First-principles data

At the PW91 level, ordered LuSi2Ta0.5Nb0.5O8 (space group No. 115) (remark: doubtful: it includes the strain energy of another functional's geometry) shows an enthalpy of mixing ΔH_mix from the I-4m2 end members LuSi2NbO8 and LuSi2TaO8 of -0.002 meV atom⁻¹.